* MnFeS$_{3}$ (No. 11): DFT-PBEsol V/N 14.2 A^3/atom
* K2CaBr4 (I4/mmm): evGW@r2SCAN calculated electronic band gap 7.42 eV
* SnSb2O6 (C2/c), -2.4% biaxial strain in the (001) plane: DFT-PBEsol strain energy per atom 11.04 meV per atom, average in-plane stress (σ$_{xx}$ + σ$_{yy}$)/2 (tensile > 0) -5.609 GPa
* GeSe$_{3}$ (No. 11), -1.6% (001) biaxial strain: LAK calculated electronic band gap 0.00 eV [expt.: GeSe3 (amorphous): optical gap = 2.04 eV (film, evaporated, as-deposited, Tauc plot)]
* Ga$_{2}$B$_{6}$N$_{5}$P$_{3}$ (No. 156): MACE-MPA-0 (machine-learned potential) B$_{0}$ 199 GPa
* As5P3 (P1), P1 order with 42% unlike pairs: RPA@r2SCAN formation enthalpy 0.02 eV atom⁻¹
* C18H14O2Se2 (P-1): rVV10 (remark: without LO-TO splitting) highest Γ-point phonon frequency 3104 cm^-1
* NiRu$_{3}$ (No. 25): rev-vdW-DF2 D(E) averaged from about 0.2 eV below to about 0.2 eV above E$_{F}$ 1.038 states/eV per atom, mean magnitude of the group velocity on the Fermi surface 3.495 10⁵ m/s
* GaInPAs (No. 25): DFT-PBEsol V/N 24.0 A^3/atom
* In$_{4}$YLa$_{3}$ (No. 123), under uniaxial strain of +3% in the [100] direction: DFT-PBEsol V/N 28.5 A^3/atom
* BiSc$_{2}$Y$_{2}$Se$_{3}$ (No. 65): DFT-PBEsol V/N 23.1 A^3/atom
* LaCaNaBr$_{6}$ (No. 143): PET-MAD-S 1.6 (machine-learned potential) (remark: without LO-TO splitting) highest Γ-point phonon frequency 155 cm^-1